Calculated properties

## MnMoTeO6 (P21212), (013) surface, ending in half a plane of O over half a plane of Te, O (out of MnO2), half a plane of O, Mo, half a plane of O, half a plane of O, half a plane of O, MnO (out of MnO2), half a plane of Te, MnO2, half a plane of O and Mo
r²SCAN+U+rVV10 results
outer atoms move out from slab middle (O): -0.18 Å

## BaCaSn (Pnma, #62), (100) surface plane, Ba termination above Ca
r2SCAN results
outer atoms move out from slab middle (Ba): -0.26 Å

## AgInO$_{8}$W$_{2}$ (P2/c, #13), (110) surface plane, O termination above O, WO, In and O
r2SCAN results
outer atoms move out from slab middle (O): 0.02 Å

## Sn$_{2}$Te$_{5}$ (C2/m, #12), (100) surface plane, SnTe termination above Te
r²SCAN+rVV10 results
outer atoms move out from slab middle (Te): -0.13 Å
outer atoms move out from slab middle (Sn): 0.05 Å

## GdO$_{4}$Ta (P2/c, #13), (11-1) surface plane, O termination above 2 O
r2SCAN results
outer atoms move out from slab middle (O): 0.08 Å

## Fe$_{4}$SnTi (F-43m, #216), (100) surface plane, a half-occupied layer of Sn termination above 2 Fe
r2SCAN results
outer atoms move out from slab middle (Sn): -0.07 Å

## B$_{3}$Mo$_{2}$ (Cmcm, #63), (131) surface plane, B termination above MoB, B and Mo
r2SCAN results
outer atoms move out from slab middle (B): -0.08 Å

## Mn$_{2}$O$_{8}$SnSr$_{2}$ (C2/m, #12), (31-1) surface plane, 2 O termination above Mn
r²SCAN+U results
outer atoms move out from slab middle (O): -0.08 Å

## FeIr$_{3}$ (I4/mmm, #139), (101) surface plane, a half-occupied layer of Fe termination above Ir
r2SCAN results
outer atoms move out from slab middle (Fe): -0.20 Å

## Ga$_{2}$GeTe (I-42d, #122), (110) surface plane, Ga termination above GeTe
r²SCAN+rVV10 results
outer atoms move out from slab middle (Ga): -0.57 Å

## BaMn$_{3}$O$_{12}$P$_{3}$ (Imma, #74), (011) surface plane, a half-occupied layer of MnO$_{4}$ termination above 2 Mn
r2SCAN results
outer atoms move out from slab middle (Mn): -0.47 Å

## Ba$_{3}$S$_{5}$Ti (I4/mcm, #140), (101) surface plane, a half-occupied layer of S termination above Ba
r²SCAN+rVV10 results
outer atoms move out from slab middle (S): -0.31 Å

## IrSSb (Pca2$_{1}$, #29), (010) surface plane, S termination above Ir
r2SCAN results
outer atoms move out from slab middle (S): -0.09 Å

## MgO$_{3}$V (Cmcm, #63), (101) surface plane, MgO3V termination above MgO3V
r²SCAN+U results
outer atoms move out from slab middle (Mg): -0.05 Å
outer atoms move out from slab middle (V): -0.11 Å

## SiTe2 (I-42d), (110) surface, ending in SiTe2 over SiTe2
r²SCAN+rVV10 results
outer atoms move out from slab middle (Si): -0.44 Å

## Ba3LaInO6 (R-3c), (12-32) surface, ending in half a plane of La2O2 over O, Ba and 2 O
r2SCAN results
outer atoms move out from slab middle (La): 0.07 Å
outer atoms move out from slab middle (O): -0.23 Å

## PtSiY (Pnma, #62), (101) surface plane, Y$_{2}$PtSi termination above Pt
r2SCAN results
outer atoms move out from slab middle (Si): -0.13 Å
outer atoms move out from slab middle (Pt): -0.37 Å
outer atoms move out from slab middle (Y): -0.03 Å

## CaGeNi (P4/nmm, #129), (100) surface plane, CaGeNi termination above CaGeNi
r2SCAN results
outer atoms move out from slab middle (Ca): 0.16 Å
outer atoms move out from slab middle (Ni): -0.29 Å
outer atoms move out from slab middle (Ge): 0.04 Å

## Br$_{2}$K$_{4}$O (I4/mmm, #139), (001) surface plane, K termination above Br
r²SCAN+rVV10 results
outer atoms move out from slab middle (K): -0.04 Å

## Bi$_{3}$Ca$_{5}$O$_{12}$ (P-62m, #189), (10-10) surface plane, O termination above O and CaBi
r2SCAN results
outer atoms move out from slab middle (O): -0.16 Å

## Ruddlesden-Popper Ba$_{2}$S$_{4}$Zr, (001) surface plane, S termination above Ba
r²SCAN+rVV10 results
outer atoms move out from slab middle (S): 0.02 Å

## B$_{2}$BaMg$_{2}$O$_{6}$ (P-1, #2), (001) surface plane, a half-occupied layer of Ba termination above O
r2SCAN results
outer atoms move out from slab middle (Ba): -0.41 Å

## Ca$_{2}$P$_{2}$Se$_{6}$ (P2$_{1}$/c, #14), (011) surface plane, CaSe termination above Se
r2SCAN results
outer atoms move out from slab middle (Ca): -0.66 Å
outer atoms move out from slab middle (Se): 0.08 Å

## HfTiN (Cmmm), (110) surface, ending in half a plane of N over Hf
r2SCAN results
outer atoms move out from slab middle (N): -0.34 Å

## Ag$_{3}$Ga$_{8}$Y$_{3}$ (Immm, #71), (123) surface plane, Ga termination above Ga and YAgGa
r2SCAN results
outer atoms move out from slab middle (Ga): 0.02 Å

## NiSnTeO6 (P-31c), (10-10) surface, ending in NiO2 (out of NiTeO4) over TeO2 (out of NiTeO4) and Sn2O4
r²SCAN+U results
outer atoms move out from slab middle (O): -0.06 Å
outer atoms move out from slab middle (Ni): -0.16 Å

## Mg$_{2}$Sb$_{2}$Yb (P-3m1, #164), (10-11) surface plane, Mg termination above Sb
r²SCAN+rVV10 results
outer atoms move out from slab middle (Mg): -0.30 Å

## In$_{3}$Rh$_{2}$Ti$_{3}$ (P-62m, #189), (10-10) surface plane, a half-occupied layer of TiIn termination above In
r2SCAN results
outer atoms move out from slab middle (Ti): -0.47 Å
outer atoms move out from slab middle (In): 0.05 Å

## Sc$_{5}$Sn$_{3}$ (P6$_{3}$/mcm, #193), (10-10) surface plane, Sn termination above Sc
r2SCAN results
outer atoms move out from slab middle (Sn): 0.05 Å

## B$_{2}$O$_{9}$S$_{2}$ (C2, #5), (001) surface plane, O termination above SO
r²SCAN+rVV10 results
outer atoms move out from slab middle (O): 0.02 Å

## Ni$_{3}$Sn$_{4}$ (R-3m, #166), (01-12) surface plane, Sn termination above Sn
r2SCAN results
outer atoms move out from slab middle (Sn): -0.14 Å

## BiTi$_{3}$ (Pm-3n, #223), (100) surface plane, a half-occupied layer of Ti termination above Ti$_{2}$Bi
r2SCAN results
outer atoms move out from slab middle (Ti): -0.20 Å